DFT results

With r²SCAN+rVV10, we obtain for GdRhBr6 (C2) a calculated least direct gap of 1.81 eV.